Computed values

r2SCAN+rVV10 run on BiBaF6 (space group R-3m) finished: density of states within about 0.2 eV of the Fermi level = 0.454 states/eV per atom
r2SCAN+D3(BJ) run on C6H4BCl3N2S (space group C2/m) finished: mean distance from the S site to its 2 nearest neighbours = 1.622 Å
hybrid DFT (HSE06) run on IrCoV2Si2 (space group P-4m2), +2% strain along [110], no Poisson relaxation finished: computed smallest direct gap = 1.289 eV, energy relative to the unstrained cell = 5.474 meV/atom, uniaxial stress, positive in tension = 6.214 GPa
WC run on SrCaSnPbTe4 (space group P2/m) (remark: doubtful: it includes the strain energy of another functional's geometry) finished: energy of formation = -1.0 eV per atom
BEEF-vdW run on GaZn3Y3La (space group R-3m), R-3m ordering, 50% unlike pairs finished: density of states within about 0.4 eV of the Fermi level = 0.873 states/eV per atom
DFT (r2SCAN) run on Co3Si2 (space group P4/mmm), on the lattice of Co3Al2 finished: mean distance to the nearest neighbour = 2.409 Å, mean distance from the Si site to its 8 nearest neighbours = 2.425 Å
PET-OMat-S (machine-learned potential) run on barium nickelate (space group P6_3mc), +2% (10-10) biaxial strain, out-of-plane dimension fixed (remark: doubtful) finished: energy relative to the unstrained cell = 6.434 meV/atom, mean in-plane stress, positive in tension = 3.398 GPa
DFT (LDA) run on SbGaSe2Te (space group Cm) (remark: doubtful: it includes the strain energy of another functional's geometry) finished: energy of formation = -0.2 eV per atom